Calculated properties

HSE06 on r²SCAN+rVV10 geometries gives a free-standing (010) film of 4 cation layers cut from polar orthorhombic (Pca21) ZrO2 (polar axis c, bare) (remark: not checked against measurements; the k-mesh can miss a band edge) an ionisation energy (mean of both faces) of 8.11 eV, an electron affinity (mean of both faces) of 2.95 eV and a calculated band gap (counting any surface states) of 5.16 eV.
transition-state theory with Eckart tunneling on PBE0-D3(BJ)//ωB97X-D3(BJ) predicts that the protonolysis reaction SiHCl3(g) + (CH3)2NNH2(g) → SiHCl2NHN(CH3)2(g) + HCl(g) (remark: the same calculation in ωB97M-V missed its lab check on rates) has a log10 of the rate constant in cm³ molecule⁻¹ s⁻¹ (100 °C, high-pressure limit) of -21.3, a log10 of the rate constant in cm³ molecule⁻¹ s⁻¹ (200 °C, high-pressure limit) of -20.1, a log10 of the rate constant in cm³ molecule⁻¹ s⁻¹ (300 °C, high-pressure limit) of -19.3 and a log10 of the rate constant in cm³ molecule⁻¹ s⁻¹ (400 °C, high-pressure limit) of -18.7.
DD-PBE0 predicts that an O vacancy in amorphous In-Zn oxide (In:Zn = 1:3) (153-atom sample no. 7) (remark: a learned potential made the glass; not checked against measurements; corrected for the glass's own relaxation) has a long-range migration barrier from the deepest site (charge +2) of 1.29 eV.
ωB97M-V//ωB97X-D3(BJ) gives the gas-phase dissociation GeF4(OMe2)⁻ (in loosely held pieces) → GeF3(OMe2) + F⁻ (remark: not checked against measurements) a dissociation energy at 0 K of 3.15 eV.
r2SCAN gives an In atom (bonded to 5 O; 3.37 Å from the defect) at an O vacancy holding one H (charge -1; as H on metal; the missing O was bonded to 3 Ga; nearest metals Ga at 2.1 Å, Ga at 2.2 Å, Ga at 2.3 Å, Ga at 3.1 Å and Ga at 3.7 Å) in a-In-Ga-O (cation ratio In:Ga = 1:5) (remark: such values missed their lab check, which had only other elements; a learned potential made the glass; metals trap two of the electrons, and in HSE06 such forms are almost never as stable as charge +1; includes a lasting rearrangement of the glass; the sign means little, as η is near 1) a quadrupole coupling C_Q of ¹¹⁵In of 207 MHz and a field-gradient asymmetry η of 0.92.
r²SCAN with semicore states predicts that a Ga atom (bonded to 4 O at 1.81 to 1.88 Å) in non-crystalline InGaZnO4 formed by cooling at 270 kelvin per picosecond (pristine, quenched model 6) (remark: such values missed their lab check; a learned potential made the glass) has a quadrupole coupling C_Q of ⁷¹Ga of 15.5 MHz.
harmonic transition-state theory on rev-vdW-DF2 gives CH3CH2CH2C* dissociation to CH3CH2CHC* + H* at the (110) surface of molybdenum (remark: this method missed its lab check on barriers) a log10 of the forward rate constant in s⁻¹ (200 °C) of 10.0, a log10 of the forward rate constant in s⁻¹ (300 °C) of 10.5, a log10 of the forward rate constant in s⁻¹ (400 °C) of 10.8 and a log10 of the backward rate constant in s⁻¹ (300 °C, per site at unit coverages) of 7.5.
LDA gives a bilayer of α-In2Se3-type Ga2S3 (fourfold side down) on α-In2Se3-type Ga2S3 (fourfold side up) in AcBbA BaAcB stacking (sites lettered from the bottom, anions in capitals) (remark: not checked against measurements) an interlayer spacing between the facing atomic planes of 3.067 Å, an interlayer shear mode of rigid layers of 15.2 cm-1 and an interlayer breathing mode of rigid layers of 28.7 cm-1.
r2SCAN predicts that diffusion of the pair of substitutional S and a vacancy on Rh sites along the Σ3 (111)[1-10] symmetric tilt grain boundary in CsCl-type RhAl (remark: not checked against measurements) has a segregation energy from the same defect in bulk RhAl (negative if bound) of -2.07 eV.
LAK on r²SCAN geometries gives an O atom (bonded to 2 Ga and 1 Zn; 3.01 Å from the defect) at an O vacancy (charge 0; the missing O was bonded to 3 Ga; nearest metals Ga at 1.6 Å, Ga at 1.7 Å, Ga at 2.4 Å, Ga at 2.8 Å and Zn at 3.1 Å) in a-Ga-Zn-O (cation ratio Ga:Zn = 2:1) (remark: such values missed their lab check; a learned potential made the glass; includes a lasting rearrangement of the glass) a quadrupole coupling C_Q of ¹⁷O of 4.85 MHz.
transition-state theory on rev-vdW-DF2//r²SCAN+rVV10 gives the reaction WF6 → WF5* + F* (with one of the surface's OH pulled off it and onto the W in the product's settled form, so that the unit has no bond to the surface) on Cu2O(100) with a bridging OH density of 5.6 nm⁻², as a model of the native oxide on Cu (1.43 nm² slab cell, gas phase at 10 Pa) (remark: this method missed its lab check on sticking probabilities; a lower path may exist; with estimated vibrations) a log10 of the rate constant of the reaction from the adsorbed state in s⁻¹ (250 °C) of 6.2.
ωB97M-V//ωB97X-D3(BJ) predicts that the gas-phase dissociative ionization e⁻ + Ir(MeCp)(cod) → Ir(cod)⁺ + MeCp + 2 e⁻ (cod: 1,5-cyclooctadiene) (remark: not checked against measurements) has a thermochemical threshold energy at 0 K of 10.90 eV.